Calculated properties

Q: What does dielectric-dependent PBE0 give for the a-Sm0.9Sc0.1O1.5/4H-SiC interface (remark: a learned potential made the glass; 4f levels left out)?
A: The calculated insulator gap is 5.121 eV.

Q: What does dielectric-dependent PBE0 give for the a-Sc0.8Al0.2O1.5/Ge interface (remark: a learned potential made the glass; this method failed its lab check)?
A: The calculated insulator gap is 6.037 eV.

Task: estimate the dielectric-dependent PBE0 result for amorphous Si0.5Y0.5O1.5N0.17 on GaN (remark: a learned potential made the glass).
Answer: calculated insulator gap 6.504 eV

Q: What does dielectric-dependent PBE0 give for amorphous Sc0.9Ta0.1O1.16N0.29 on 4H-SiC (remark: a learned potential made the glass)?
A: The calculated insulator gap is 4.460 eV.

Q: What does dielectric-dependent PBE0 give for the a-P0.8La0.2O2.3/single-layer MoS2 interface (remark: a learned potential made the glass; this method failed its lab check)?
A: The calculated insulator gap is 9.029 eV.

Task: estimate the dielectric-dependent PBE0 result for the a-Dy0.6Al0.4O1.5/single-layer WS2 interface (remark: a learned potential made the glass; this method failed its lab check; 4f levels left out).
Answer: calculated insulator gap 6.257 eV

Task: estimate the dielectric-dependent PBE0 result for the a-La0.8B0.2O1.5/4H-SiC interface (remark: a learned potential made the glass).
Answer: calculated insulator gap 5.636 eV

Task: estimate the dielectric-dependent PBE0 result for the a-Sc0.9Hf0.1O0.94N0.4/GaN interface (remark: a learned potential made the glass).
Answer: calculated insulator gap 4.090 eV

Task: estimate the dielectric-dependent PBE0 result for the a-B0.9Zn0.1O1.45/Si interface (remark: a learned potential made the glass; this method failed its lab check).
Answer: calculated insulator gap 9.312 eV

Q: What does dielectric-dependent PBE0 give for the a-Mg0.6Ti0.4O1.4/Si interface (remark: a learned potential made the glass; this method failed its lab check)?
A: The calculated insulator gap is 5.853 eV.

Q: What does dielectric-dependent PBE0 give for amorphous Ga0.6Ta0.4O1.63N0.18 on 4H-SiC (remark: a learned potential made the glass)?
A: The calculated insulator gap is 5.250 eV.

Q: What does dielectric-dependent PBE0 give for amorphous Nb2O5 on Ga2AsP (remark: a learned potential made the glass; this method failed its lab check)?
A: The calculated insulator gap is 5.268 eV.

Q: What does dielectric-dependent PBE0 give for amorphous Ga0.9Hf0.1O1.33N0.15 on Ge (remark: a learned potential made the glass; this method failed its lab check)?
A: The calculated insulator gap is 4.346 eV.

Task: estimate the dielectric-dependent PBE0 result for the a-HfO2/single-layer MoSe2 interface (remark: a learned potential made the glass; this method failed its lab check).
Answer: calculated insulator gap 6.232 eV

Q: What does dielectric-dependent PBE0 give for the a-Y0.8Be0.2O1.4/Si interface (remark: a learned potential made the glass; this method failed its lab check)?
A: The calculated insulator gap is 6.022 eV.

Task: estimate the dielectric-dependent PBE0 result for the a-La0.7Sc0.3O1.5/4H-SiC interface (remark: a learned potential made the glass).
Answer: calculated insulator gap 5.173 eV

Q: What does dielectric-dependent PBE0 give for the a-Hf0.6Ga0.4O1.8/Si interface (remark: a learned potential made the glass; this method failed its lab check)?
A: The calculated insulator gap is 5.776 eV.

Q: What does dielectric-dependent PBE0 give for amorphous Si0.8Ti0.2O2 on GaN (remark: a learned potential made the glass)?
A: The calculated insulator gap is 7.757 eV.

Task: estimate the dielectric-dependent PBE0 result for amorphous Si0.9Nb0.1O2.05 on Si (remark: a learned potential made the glass; this method failed its lab check).
Answer: calculated insulator gap 8.609 eV

Q: What does dielectric-dependent PBE0 give for amorphous Sc0.7La0.3O1.5 on monolayer WS2 (remark: a learned potential made the glass; this method failed its lab check)?
A: The calculated insulator gap is 5.739 eV.

Q: What does dielectric-dependent PBE0 give for the a-SiZrO4/4H-SiC interface (remark: a learned potential made the glass)?
A: The calculated insulator gap is 7.309 eV.

Q: What does dielectric-dependent PBE0 give for the a-Al2Sr2O5/SiGe interface (remark: a learned potential made the glass; this method failed its lab check)?
A: The calculated insulator gap is 6.145 eV.

Q: What does dielectric-dependent PBE0 give for the a-Hf0.7Al0.3O1.85/4H-SiC interface (remark: a learned potential made the glass)?
A: The calculated insulator gap is 6.378 eV.

Q: What does dielectric-dependent PBE0 give for the a-Si0.9Y0.1O1.95/single-layer WS2 interface (remark: a learned potential made the glass; this method failed its lab check)?
A: The calculated insulator gap is 8.855 eV.

Task: estimate the dielectric-dependent PBE0 result for the a-Zr0.6Ga0.4O1.8/Si interface (remark: a learned potential made the glass; this method failed its lab check).
Answer: calculated insulator gap 5.523 eV

Task: estimate the dielectric-dependent PBE0 result for the a-La0.8Mg0.2O1.4/4H-SiC interface (remark: a learned potential made the glass).
Answer: calculated insulator gap 5.192 eV

Task: estimate the dielectric-dependent PBE0 result for the a-Al0.7Pr0.3O1.5/4H-SiC interface (remark: a learned potential made the glass; 4f levels left out).
Answer: calculated insulator gap 6.397 eV

Q: What does dielectric-dependent PBE0 give for amorphous Sc0.6Sn0.4O1.7 on 4H-SiC (remark: a learned potential made the glass)?
A: The calculated insulator gap is 4.645 eV.

Task: estimate the dielectric-dependent PBE0 result for the a-B2Si2O7/SiGe interface (remark: a learned potential made the glass; this method failed its lab check).
Answer: calculated insulator gap 10.426 eV

Task: estimate the dielectric-dependent PBE0 result for the a-Ti0.7Al0.3O1.85/4H-SiC interface (remark: a learned potential made the glass).
Answer: calculated insulator gap 5.290 eV

Task: estimate the dielectric-dependent PBE0 result for the a-TaYO4/single-layer WSe2 interface (remark: a learned potential made the glass; this method failed its lab check).
Answer: calculated insulator gap 5.933 eV

Task: estimate the dielectric-dependent PBE0 result for the a-Sc0.6Zr0.4O1.7/SiGe interface (remark: a learned potential made the glass; this method failed its lab check).
Answer: calculated insulator gap 5.636 eV